r2SCAN on r2SCAN+rVV10 geometries run on low-cristobalite SiO2 (101) facet terminated by single silanols at 4.9/nm², C atom (in C4H11O2Si; bonded to 3 H and C) of the adsorbed product of the step O-Si(nPr)(OMe)2* + H2O → O-Si(nPr)(OH)(OMe)* + MeOH (earlier: Si(nPr)(OMe)3 binds at O-H and loses OMe as MeOH), surface coverage 0.61 nm⁻² (remark: the product may have lower forms) finished: Bader charge of C (ground state) = 0.04 e, Bader charge of C (with the core hole, counting its charge) = -1.10 e, adsorbate's gain of Bader electrons with the core hole (which overstates the charge transfer) = 0.05